Simulation summary

MgCd6S7 (R3m, rhombohedral) (ε_biax = +0.75% in the (0001) plane) was studied in HSE06, where its computed band gap equals 2.35 eV.
KUCuTe3 (Cmcm, orthorhombic) was studied in LDA, where its atomic volume equals 29.0 Å^3/atom.
double perovskite Sr2AlTaO6 (uniaxial strain ε = -2% along [110]) was studied in r²SCAN, where its median energy of optical transitions equals 9.846 eV, its strain energy per atom equals 4.840 meV per atom and its applied uniaxial stress (σ > 0 for tension) equals -6.382 GPa.
Cr8Co (I4/mmm, tetragonal) (under uniaxial strain of +2.4% in the [100] direction, other dimensions fixed) was studied in MEAM (force field), where its strain energy per atom equals 5.775 meV per atom and its applied uniaxial stress (σ > 0 for tension) equals 6.314 GPa.
Within HSE06+D3(BJ), Hf2PtS2Se4 (Cm, monoclinic) (uniaxial strain ε = +2% along [001]) is found to have a computed band gap of 1.51 eV.
Within MGGAC, Ba2CoAuN (P4/mmm) (+0.5% biaxial strain in the (001) plane) is found to have an electronic density of states near the Fermi level (within about 0.2 eV) of 0.454 states/eV per atom.
ordered Hf0.5Zr0.5In3 (P4/nmm, tetragonal) was studied in SOGGA, where its electronic density of states near the Fermi level (within about 0.4 eV) equals 0.327 states/eV per atom.
GaCoF6 (R-3) (+1.5% uniaxial strain along [0001]) was studied in r²SCAN, where its DOS spin polarization near EF equals -100 %, its maximum local spin moment equals 3.246 μ_B, its strain energy per atom equals 0.794 meV per atom and its applied uniaxial stress (σ > 0 for tension) equals 1.475 GPa.